{"formula": "non-crystalline In–Ga–Zn oxide with [In]:[Ga]:[Zn] = 4:1:1", "case": "In atom (bonded to 6 O; 3.95 Å from the defect) at an O vacancy (charge +2; the missing O was bonded to 2 In and 1 Ga; nearest metals In at 2.5 Å, Ga at 2.6 Å, In at 2.6 Å, In at 3.2 Å and In at 3.5 Å)", "xc": "DFT (r2SCAN)", "remark": "not checked against measurements; a learned potential made the glass; without the cell's charged background, about 0.2 eV higher per unit of positive charge; with the core hole its sign may differ", "initial-state In 1s core-level binding energy shift relative to the In average in the defect-free film [eV]": 0.23, "change in the atom's initial-state In 1s binding energy on introducing the defect [eV]": 0.05}
{"formula": "non-crystalline In–Ga–Zn oxide with [In]:[Ga]:[Zn] = 3:1:1", "case": "In atom (bonded to 5 O; 2.72 Å from the defect) at interstitial H (charge +1; as a hydroxyl; nearest metals Ga at 2.4 Å, In at 2.6 Å, In at 2.7 Å, Zn at 2.8 Å and In at 3.0 Å)", "xc": "DFT (r2SCAN)", "remark": "not checked against measurements; a learned potential made the glass; without the cell's charged background, about 0.2 eV higher per unit of positive charge; with the core hole its sign may differ", "initial-state In 1s core-level binding energy shift relative to the In average in the defect-free film [eV]": 0.53, "change in the atom's initial-state In 1s binding energy on introducing the defect [eV]": 0.21}